Computed values

Task: estimate the PBE+D3(BJ) result for chalcopyrite CuGaS2.
Answer: electron effective mass m* 0.12 m₀
In the lab, CuGaS2 (I-42d) shows an electron mass of 0.13 m_e (phase-shift-difference).

Q: What does PBE+rVV10L give for LiPO2 (P3m1)?
A: The electron effective mass m* is 1.20 m₀.

Q: What does RPBE give for ferroelectric LiNbO3?
A: The electron effective mass m* is 1.22 m₀.

Q: What does r2SCAN meta-GGA give for K2LaLuS4 (C2/m) (remark: doubtful)?
A: The electron effective mass m* is 0.64 m₀.

Task: estimate the DFT (PBEsol) result for PbTe (P63/mmc) (remark: doubtful).
Answer: electron effective mass m* 0.15 m₀
Experiment gives PbTe (cubic, Fm-3m) an electron mass of 0.22 m_e (298 K).

Task: estimate the DFT (PBEsol) result for cubic perovskite BaTiO3 (uniaxial strain ε = +1% along [001]).
Answer: electron effective mass m* 0.55 m₀
As measured, unstrained BaTiO3 (phase not stated) has an electron mass of 10 m_e (smallest effective mass, slightly oxygen-deficient).

Task: estimate the PBE+D3(BJ) result for Al8Te2Se5S (Pm) (+4.5% uniaxial strain along [100]).
Answer: electron effective mass m* 0.43 m₀

Task: estimate the TASK result for Ge2BiInS5 (P3m1) (remark: doubtful).
Answer: electron effective mass m* 0.31 m₀

Q: What does DFT (PBEsol) give for Li2La2Ti3O10 (I4/mmm) (at 12 GPa)?
A: The electron effective mass m* is 0.57 m₀.

Task: estimate the DFT (PBEsol) result for Ge3Si5 (Pm) (remark: doubtful).
Answer: electron effective mass m* 0.27 m₀

Q: What does DFT (PBEsol) give for SiGe5N8 (Pm) (+0.75% shear strain between [010] and [001])?
A: The electron effective mass m* is 0.29 m₀.

Task: estimate the DFT (PBE) result for Mg2TiSiO6 (R3) ((10-10)-plane biaxial strain: +1.6%, cell clamped out of plane).
Answer: electron effective mass m* 2.02 m₀